First-principles data

Compound, Symmetry, System, Method, Remark, Result, expt.
TiH2 (titanium hydride), R-3m, -, vdW-DF3-opt2, -, ΔH_f -0.54 eV atom⁻¹, "TiH2 (γ): formation enthalpy -144.4 kJ/mol, or -0.4989 eV/atom"
HfNb2C3, P-3m1, -, DFT (r2SCAN), -, ΔH_f -0.80 eV atom⁻¹, -
Sb2TeS5, Cmcm, (110) surface, r2SCAN+rVV10, perhaps lowered by a distortion, E_surf 0.14 J/m2, -
La9BiP6S2, R-3, -, DFT (r2SCAN), -, density 5.57 g/cm³; formation energy with respect to competing phases 31 meV atom⁻¹; cohesive energy 5.47 eV atom⁻¹; N(E_F) 0.23 per eV per atom, -
Ag2MgGeTe4, I-4, -, "r2SCAN with the gap of HSE06, with independent particles", -, film extinction coefficient at 248 nm 1.63; index of refraction of the film at 248 nm 2.52, -
ZnTi3O7, Cc, -, HSEsol, -, net spin moment 0.00 μB/atom, -
LaScSiO, P4/nmm, -, DFT (r2SCAN), -, bulk elastic modulus 64 GPa, -
MgZnWO4F2, P2/c, -, r2SCANh, -, V/N 10.8 Å³ per atom, -